Crystal; Symmetry; System; Theory; Remark; Result
single Cl atom on free-standing monolayer 1H-WS2 with two S vacancies, one per face, as close together as possible; -; translocation transition state; rev-vdW-DF2 on r2SCAN+rVV10 geometries; bonds of the sheet break open; "total magnetization 1 μB; largest antiparallel atomic moment, magnitude in the PAW sphere 0.16 μB; largest local magnetic moment (magnitude, within the PAW sphere) 0.41 μB"
amorphous HfO2 surface at a coverage of 6.7 F atoms per nm²; -; "surface Hf atom (bonded to 5 O and F, and to N of the adsorbate; 3.4 Å below the adsorbate-free surface's top heavy atom) beside intact adsorbed NF3, at a coverage of 0.84/nm²"; HSE06 ΔSCF on r2SCAN+rVV10 geometries; "its lab check passed, but had no case like this; one small patch, and a learned potential made the glass; the surface is metastable, as it has a lower form; at best metastable, as a reacted form is lower; less sure for a transition metal in a compound"; XPS chemical shift of Hf 4f7/2 from the substrate component 0.71 eV
decomposition of surface-bound HCHO to surface-bound CH2 and O on Mo(110) with 1.8 coadsorbed CH2CHCHCH2 per nm²; -; simulation cell of 1.12 nm² in the surface plane; harmonic transition-state theory on optB88-vdW//rev-vdW-DF2; "the same calculation in rev-vdW-DF2 missed its lab check on clean surfaces' barriers; the layer has a lower arrangement that the search missed"; "log10 of the rate constant of the forward reaction in s⁻¹ at 200 °C 8.6; log10 of the rate constant of the forward reaction in s⁻¹ at 300 °C 9.5; log10 of the rate constant of the forward reaction in s⁻¹ at 400 °C 10.1; log10 of the reverse rate constant in s⁻¹ at 300 °C, per site at unit coverages -5.2"
free-standing (101) slab of polar orthorhombic (Pca21) Hf0.5Zr0.5O2 with 8 cation layers; -; polar c axis, alternating Hf and Zr planes, 1 O adsorbed as peroxide on each surface per 37 Å² cell; HSE06 on r2SCAN+rVV10 geometries; "not checked against measurements; it may have no barrier to the lower form; only metastable; the k-mesh can miss a band edge"; "IE (positive polar face) 5.34 eV; ionisation energy I of the surface with negative bound charge 7.70 eV; Eea (positively polarised face) 1.83 eV; EA (negative polar face) 4.19 eV; computed electronic band gap (counting any surface states) 3.51 eV"
reaction Co(CH3CH(CH3)NCHCNCH(CH3)CH3)(iPr-dad)* → Co(iPr-dad)* + CH3CH(CH3)NCHCNCH(CH3)CH3* on Co/Si-terminated CoSi2(110); -; iPr-dad: 1,4-diisopropyl-1,4-diazabutadiene; harmonic transition-state theory on optB88-vdW//rev-vdW-DF2; the same calculation in rev-vdW-DF2 missed its lab check on barriers; "log10 of the rate constant of the forward reaction in s⁻¹ at 200 °C 3.0; log10 of the rate constant of the forward reaction in s⁻¹ at 300 °C 4.7; log10 of the rate constant of the forward reaction in s⁻¹ at 400 °C 5.9; log10 of the reverse rate constant in s⁻¹ at 300 °C, per site at unit coverages -12.8"
CuInP2S6-type CuInP2Se6 monolayer; -; -1% isotropic in-plane strain, structural relaxation from a polar state, polarization directed upward; r2SCAN+rVV10; not checked against measurements; "valence band maximum at the Γ point with respect to the top-surface vacuum level -5.521 eV; vacuum-aligned CBM at the Gamma point (top-side vacuum reference) -4.047 eV"
HfSiO4; I41/amd; Pd migration by the interstitial mechanism, path: the lowest for long-range travel along one line, charge +2; PBEsol; not checked against measurements; "lowest principal component of the activation elastic dipole tensor, transition state minus the orientation average of the ground state (positive if the crystal expands) -3.2 eV; middle principal value of the elastic dipole difference between the transition state and the orientational average of the ground state, positive for expansion 1.1 eV; ΔP_max, largest principal elastic dipole of the transition state after subtracting the orientation-averaged ground-state dipole (positive for dilatation of the crystal) 1.8 eV"
polar Pca2₁ phase of HfO2 with 6.25 cat.% Y and 6.25 cat.% V; -; relaxed lattice parameters and positions (zero stress), one Hf28Y2V2O64 SQS, no configurational averaging; HSE06; not checked against measurements; "unit-cell parameter a 5.310 Å; unit-cell parameter b 5.037 Å; unit-cell dimension along the c axis 5.074 Å"